With r2SCAN+rVV10, we obtain for a C atom (bonded to 2 H and 2 C; one of 2 alike) of gaseous tetrahydrofuran (THF) (one molecule in free space) a bond length C-H of 1.09 Å, a shortest bond length C-C of 1.52 Å and a longest bond length C-C of 1.53 Å.
With HSE06 on r2SCAN geometries, we obtain for an O atom (neighbours Ga at 1.85 Å (which has 4 O), Zn at 2.05 Å (5 O), In at 2.24 Å (6 O); 3.04 Å from the defect) at an O vacancy (charge +1; the missing O was bonded to 1 In and 2 Ga; nearest metals Ga at 1.7 Å, In at 2.1 Å, Ga at 2.3 Å, Ga at 3.2 Å and Ga at 3.7 Å) in amorphous phase of In-Ga-Zn-O with 2:3:1 cation stoichiometry (remark: not checked against measurements; a learned potential made the glass; this form is never the stable one in HSE06) an isotropic ¹⁷O hyperfine coupling of -53.5 MHz, a principal ¹⁷O hyperfine value (smallest in size) of -45.0 MHz, a principal ¹⁷O hyperfine value (middle in size) of -45.2 MHz and a principal ¹⁷O hyperfine value (largest in size) of -70.4 MHz.
With rev-vdW-DF2, we obtain for the elementary step CH3CH(CH3)OH* + * → CH3CH(CH3)O* + H* on Al3Ti(110) with Al termination (remark: this method missed its lab check) an activation barrier from the adsorbed reactant of 0.59 eV and an energy of the transition state relative to the gas-phase reactant of -0.24 eV.
With rev-vdW-DF2, we obtain for gaseous V(thd)2O (from the crystal with space group P21, 2 formula units per primitive cell, an ordered model of a disordered crystal) a dipole moment of 3.35 D and a mean V-O bond length of 1.903 Å.
Calculations on an In atom (neighbours O at 2.02, 2.11, 2.12, 2.13 and 2.21 Å; nearest metal Ga at 3.01 Å; 2.69 Å from the defect) at interstitial H (charge 0; as H on metal; nearest metals In at 2.1 Å, In at 2.7 Å, In at 2.8 Å, Zn at 3.0 Å and In at 3.4 Å) in underdense amorphous InGaZnO4 of density 5.53 g/cm³ with r²SCAN (remark: a learned potential made the glass; this method's Ga and In couplings were 30 to 70% too small in two measured radicals; the isotropic part lacks core polarization; this form is never the stable one in HSE06) yield an isotropic ¹¹⁵In hyperfine coupling of -104 MHz, a principal ¹¹⁵In hyperfine value (smallest in size) of -101 MHz, a principal ¹¹⁵In hyperfine value (middle in size) of -102 MHz and a principal ¹¹⁵In hyperfine value (largest in size) of -108 MHz.
Calculations on the gas-phase ligand exchange SnCl2 + BH3 → SnHCl + BH2Cl with collision-limit rate theory on PW6B95-D3(BJ)//ωB97X-D3(BJ) (remark: not checked against measurements; no saddle was found, and the real rate may be far lower) yield a log10 of an upper bound on the rate constant in cm³ molecule⁻¹ s⁻¹ (100 °C, high-pressure limit) of -15.7, a log10 of an upper bound on the rate constant in cm³ molecule⁻¹ s⁻¹ (200 °C, high-pressure limit) of -14.2, a log10 of an upper bound on the rate constant in cm³ molecule⁻¹ s⁻¹ (300 °C, high-pressure limit) of -13.2 and a log10 of an upper bound on the rate constant in cm³ molecule⁻¹ s⁻¹ (400 °C, high-pressure limit) of -12.5.
Calculations on a C atom (bonded to H and 2 C; one of 5 alike) of intact adsorbed aniline on (0001) face of ruthenium with 25% of its hcp hollows filled by oxygen in a 2×2 superstructure (coverage 0.99 × 10¹⁴ cm⁻²) with r2SCAN on r2SCAN+rVV10 geometries yield a Bader charge of C (ground state) of 0.07 e, a Bader charge of C (with the core hole, counting its charge) of -1.25 e, an adsorbate's gain of Bader electrons with the core hole (which overstates the charge transfer) of 0.59 and a range of the initial-state C 1s shifts over the like atoms (highest less lowest) of 0.16 eV.
Calculations on the reaction AlMe2(OiPr) → AlC4H10O* + CH3* (AlMe2(OiPr) = isopropoxodimethylaluminium) at a full inhibitor layer of aniline (bound by aniline → C6H6N* + ½ H2; 2.0 per nm²), less one molecule per cell, on bare tungsten(110) (surface cell area 1.48 nm²) with rev-vdW-DF2//r2SCAN+rVV10 (remark: not checked against measurements) yield a reaction energy (from the separated reactants to the adsorbed products) of -2.77 eV.
Calculations on interstitial Rh in diamond cubic Si [Fd-3m] (charge -1, atom: Rh with 10 Si at 2.37 to 3.00 Å, part of the defect) with PBEsol ΔSCF on r2SCAN geometries (remark: such values missed their lab check, which had only other elements; one k-point can split like atoms by about 0.3 eV; less sure, as charge may have moved towards the hole) yield a core-level Rh 3d binding-energy shift (relative to Rh on Si's site at charge -1) of -0.55 eV.
Calculations on an oxygen–hydrogen defect pair (O_i–H_i) in 4H-silicon carbide (4H polytype, charge +1, on the C site with 4 Si at 1.88 to 1.90 Å, atom: O with 1 C at 1.42 Å and 2 Si at 1.75 Å, part of the defect) with PBEsol ΔSCF on r2SCAN geometries (remark: such values missed their lab check) yield a core-level O 1s binding-energy shift (relative to O on C's site at charge +2) of -0.07 eV.
With r2SCAN + T-matrix and Boltzmann transport, we obtain for tin incorporated on the boron sublattice (SnB) in c-boron nitride (1E20 defects/cc, defect charge +1, free-carrier scattering off) (remark: this method missed its lab check on dopants that give free carriers; the defect's scattering is probably a little low) a mean phonon-defect scattering rate (3 THz) of 3.8 ns⁻¹, a mean phonon-defect scattering rate (4 THz) of 29 ns⁻¹, a mean phonon-defect scattering rate (6 THz) of 730 ns⁻¹, a mean phonon-defect scattering rate (8 THz) of 98 ns⁻¹, a mean phonon-defect scattering rate (12 THz) of 73 ns⁻¹ and a mean phonon-defect scattering rate (16 THz) of 100 ns⁻¹.
With RPBE//rev-vdW-DF2, we obtain for F_ad on the Al/Co-terminated (110) facet of CoAl (remark: the same calculation in rev-vdW-DF2 missed its lab check) an adsorption energy (negative if bound) of -4.20 eV and a formation energy (against HF(g) and H2(g)) of -0.52 eV.
Calculations on one Ne atom in borophosphosilicate glass (Si28B6P4O75, B:P:Si = 3:2:14) (at one cell's bottleneck, in a ring of 5 Si, 3 B, 1 P and 9 O atoms, centred 1.92 Å from the nearest atom of the undisturbed glass, closest contact Ne to B 2.30 Å) with r2SCAN+rVV10 (remark: the glass is a bond-switching model; the top is approximate, as no saddle converged) yield a length of the hop over the barrier of 7.1 Å, a largest net move of an atom of the glass in the hop over the barrier of 0.1 Å, a barrier of that single hop from its shallower side (at coarser settings) of 0.63 eV and a barrier of that single hop from its deeper side (at coarser settings) of 0.68 eV.
Calculations on the reaction O-H* + Ru(EtCp)2 → O-Ru(EtCp)* + EtCpH (Ru(EtCp)2 = bis(ethylcyclopentadienyl)ruthenium) at a full inhibitor layer of acetic acid (bound by AcOH + OH* → C2H3O2* + H2O; 4.5 per nm²), less one molecule per cell, on hydroxylated m-ZrO2(-111) with 4.5 bridging OH/nm² (surface cell area 1.33 nm²) with rev-vdW-DF2//r2SCAN+rVV10 (remark: not checked against measurements) yield a transition-state energy (relative to the separated reactants) of 2.07 eV, an activation barrier (from the adsorbed state) of 2.98 eV, a shift of the transition-state energy by the inhibitor (inhibited less uninhibited surface, each at its best site) of 1.19 eV, a reaction energy (from the separated reactants to the adsorbed products) of 1.28 eV and a reaction energy (from the separated reactants to the separated products) of 1.62 eV.
With r²SCAN, we obtain for N-doped monoclinic Hf0.5Zr0.5O2 (P21/c) with N on 9.38% of anion sites and charge-compensating vacancies on 4.69% of O sites (fully relaxed Hf16Zr16O55N6 supercell, one special quasi-random structure) (remark: not checked against measurements; a more distorted form of the stress-free polar phase is lower) an energy relative to the polar Pca21 phase of -74.9 meV per formula unit.
With ωB97M(2)//PBE0-D3(BJ), we obtain for the gas-phase reaction ZnH(OiPr) → Zn + iPrOH (remark: not checked against measurements) a reaction enthalpy at 298 K of 32.6 kJ/mol.
With r2SCAN ΔSCF, we obtain for Sn on In's site in bixbyite In2O3 [Ia-3] (charge +1, on the In site with 6 O at 2.18 Å, atom: O with 1 Sn at 2.09 Å and 3 In at 2.17 to 2.27 Å, 2.1 Å from the defect) (remark: such values missed their lab check) a core-level O 1s binding-energy shift (relative to the perfect crystal) of 0.69 eV, an initial-state part of the O 1s shift (relative to the perfect crystal) of 0.66 eV and a final-state (screening) part of the O 1s shift (relative to the perfect crystal) of 0.03 eV.
Calculations on a hydrogen–hydrogen defect pair (H_i–H_i) in low quartz (silicon dioxide) (net spin moment: 1 μB for charge -1, 0 μB for charge -2) with DD-r2SCAN (remark: one charge is never the lowest (negative U); the pair isn't bound at some charges; such values missed their lab check) yield a vertical emission energy if radiative (electron capture at charge -1) of 0.24 eV, a vertical photoionization energy (electron release from charge -2) of 5.70 eV, a vertical emission energy if radiative (hole capture at charge -2) of 4.88 eV and a vertical photoionization energy (hole release from charge -1) of 10.34 eV.
With ωB97X-D3(BJ), we obtain for gaseous MoCp2Me⁺ (triplet, cation of: bis(cyclopentadienyl)(methyl)molybdenum) (remark: a ground state's spin is unsure) a Hirshfeld spin population on the methyl ligand of 0.06.
With transition-state theory on r2SCAN+rVV10, we obtain for the etch step (*Ge)GeF3 + H2O(g) → *GeH + GeF3(OH)(g) (H2O breaking the last Ge-Ge back bond; once the site has reacted with 2 HF) on Ge(100)-(2×1):H with one H per dimer atom (cell area 1.28 nm²) (remark: this method missed its lab check on barriers) a log10 of the rate of crossing the barrier in s⁻¹ (from the gas at 1 Torr, per free site, 25 °C) of -26.3, a log10 of the rate of crossing the barrier in s⁻¹ (from the gas at 1 Torr, per free site, 250 °C) of -14.1, a log10 of the rate of crossing the barrier in s⁻¹ (from the gas at 1 Torr, per free site, 600 °C) of -7.5, a log10 of the rate constant of crossing the barrier in s⁻¹ (from the adsorbed state, 25 °C) of -22.1, a log10 of the rate constant of crossing the barrier in s⁻¹ (from the adsorbed state, 250 °C) of -7.8 and a log10 of the rate constant of crossing the barrier in s⁻¹ (from the adsorbed state, 600 °C) of -0.1.
Calculations on a short-circuited SrRuO3/PbTiO3/SrRuO3 (001) capacitor with a tetragonal P4mm film and SrO-terminated electrodes (thickness 17 cation planes, terminated by TiO2, in-plane biaxial strain -3%, SrRuO3 in the cubic perovskite structure strained to match the ferroelectric, abrupt junctions, single-domain state) with RPBE on r2SCAN+rVV10 geometries (remark: not checked against measurements; sensitive to spin; carriers spilled into the film in r2SCAN+rVV10, so barriers and fields reflect a pinned band edge, not the interface) yield an out-of-plane electric field in the film (negative if it opposes the polarization) of -7.0 MV/cm.
With r2SCAN+rVV10, we obtain for the 10-cation-layer free-standing (11-20) slab of hexagonal wurtzite AlN (P63mc) (under -2% biaxial strain, clean surfaces) (remark: not checked against measurements) a mean cation Bader charge in cation layer 1 (counted from the surface, mean of both faces) of 2.35 e, a mean cation Bader charge in cation layer 2 (counted from the surface, mean of both faces) of 2.42 e, a mean cation Bader charge in cation layer 3 (counted from the surface, mean of both faces) of 2.42 e, a mean cation Bader charge in cation layer 4 (counted from the surface, mean of both faces) of 2.42 e and a mean cation Bader charge in cation layer 5 (counted from the surface, mean of both faces) of 2.42 e.
Calculations on the Al-terminated RuAl(100) slab with B substituted at one Al site 2.8 Å below the surface with rev-vdW-DF2 yield a height of B above the clean surface's top atoms of -2.78 Å, a displacement of B from the lattice site of 0.03 Å, a distance from B to the nearest Ru of 2.48 Å, a distance from B to the nearest Al of 2.75 Å, a Bader charge of B of -0.16 e and a largest displacement of a host atom of 0.15 Å.
Calculations on the aqueous cleavage of the Si-O bond of Si(OH)2-O in the ring Si(OH)2O(SiH2O)2 (a cluster model of strained SiO2) by H3PO4 (3 further explicit waters, etchant at 1 mol/L, associative path) with LC-ωPBE-D3(BJ)/SMD//B3LYP-D4 (remark: this method missed its lab check) yield a Gibbs energy of the reactant complex relative to the separated reactants (25 °C) of 19.8 kJ/mol, a Gibbs energy of the first transition state relative to the separated reactants (Si-O forms, 25 °C) of 69.0 kJ/mol, a Gibbs energy of the first intermediate relative to the separated reactants (adduct, 25 °C) of 49.5 kJ/mol, a Gibbs energy of the second transition state relative to the separated reactants (H transfer, 25 °C) of 54.0 kJ/mol, a Gibbs energy of the second intermediate relative to the separated reactants (adduct, 25 °C) of 49.4 kJ/mol and a Gibbs energy of the third transition state relative to the separated reactants (Si-O breaks and 2 H transfers, 25 °C) of 73.6 kJ/mol.